compound & system & method & remark & H binding energy (positive if bound) relative to interstitial H 4.4 Å into amorphous Al$_2$O$_3$, Fermi level at the VBM of In$_{0.5}$Ga$_{0.5}$As [eV] & hydrogen binding energy relative to the interstitial 4.4 Å inside amorphous Al$_2$O$_3$, with the Fermi level at the middle of the In$_{0.5}$Ga$_{0.5}$As band gap (positive if bound) [eV] & H binding energy, E$_F$ at the bottom of the In$_{0.5}$Ga$_{0.5}$As conduction band, reference interstitial H 4.4 Å into amorphous Al$_2$O$_3$, positive when bound [eV] \\
\hline
near-interface V_O–H defect at Al$_2$O$_3$ on the cation-terminated In$_{0.5}$Ga$_{0.5}$As(001) surface & 0.1 Å into the In0.5Ga0.5As from interface 1, the upper cation-terminated (001) face of In0.5Ga0.5As against Al2O3 & DFT (r2SCAN) & one site in one model; the passivant doesn't stay bonded at the defect; not checked against measurements & -1.01 & -1.01 & -1.01 \\